First-principles data

| formula | symmetry | case | method | remark | formation energy E_f [eV] |
|---|---|---|---|---|---|
| MgLa₂Ni₄Sb₃ | P4̄m2, no. 115 | V(La)⁰, 30-atom cell, from the pure elements | PBEsol | - | 3.94 |
| SrPtAl₆ | P4/mmm, no. 123 | V(Pt)⁰, 32-atom cell, from the pure elements | PET-OMat-S (machine-learned potential) | - | 3.76 |
| Sn₂Si₄C₃Ge₃ | Pm, no. 6 | V(Ge)⁰ (site 2 of 3), 24-atom cell, from the pure elements | PET-MAD-S 1.6 (machine-learned potential) | - | 0.34 |
| La₃IrPd₂Sn₃ | P6̄2m, no. 189 | Pd(La)⁰, 27-atom cell, from the pure elements | PBEsol | - | 2.78 |
| In₂SnBr₂I₂ | P1̄, no. 2 | Br(I)⁰, 35-atom cell, from the pure elements | LDA | doubtful: it includes the strain energy of another functional's geometry | -0.29 |
| Ta6Nb5 | C2/m | neutral Nb vacancy (next to 3 Nb and 5 Ta), 33-atom cell, Ta-rich | PBEsol | - | 3.11 |
| Pb₃SSe₂ | P1̄, no. 2 | V(Pb)⁰ (site 3 of 4), 24-atom cell, from the pure elements | LDA | - | 2.00 |
| BaMg₂LaCo | P4/mmm, no. 123 | V(Mg)⁰, 30-atom cell, from the pure elements | OFR2 | doubtful: it includes the strain energy of another functional's geometry | 1.43 |
| Ge₅Se₆ | C2/m, no. 12 | V(Ge)⁰ (site 3 of 3), 33-atom cell, Ge-rich | PET-OMat-S (machine-learned potential) | - | 0.86 |
| IrPdGe2 | Pmn21 | neutral Ge-on-Pd antisite, 32-atom cell, from the pure elements | HSE06 | doubtful: it includes the strain energy of another functional's geometry | 2.92 |
| RbMg₄Sb₃ | R3̄m, no. 166 | V(Mg)⁰ (4-fold site), 32-atom cell, from the pure elements | r2SCAN | - | 2.00 |
| Ga₃Al₅N₇As | Cm, no. 8 | V(Al)⁰ (site 5 of 5), 32-atom cell, from the pure elements | r2SCAN | - | 7.33 |